DFT results

diamond cubic silicon (Fd-3m), complex of interstitial silicon and indium at a substitutional site, charge 0, spin 1/2, about Cs symmetry, nucleus: Si with 3 Si at 2.34 to 2.35 Å and 1 In at 2.59 Å, 2.94 Å from the atom with the most spin | r²SCAN on HSE06 geometries (remark: probably depends on the cell's size; the isotropic part lacks core polarization) | ²⁹Si isotropic hyperfine coupling constant: -32.8 MHz | anisotropic ²⁹Si hyperfine constant b (A∥ = a + 2b): -2.80 MHz
4H-silicon carbide, boron interstitial, 4H polytype, charge +2, spin 1/2, about C3v symmetry, nucleus: Si with 4 C at 1.87 to 1.94 Å, 2.46 Å from the atom with the most spin, mean of 3 alike | r²SCAN on HSE06 geometries (remark: the isotropic part lacks core polarization) | ²⁹Si isotropic hyperfine coupling constant: -46.1 MHz | anisotropic ²⁹Si hyperfine constant b (A∥ = a + 2b): -2.11 MHz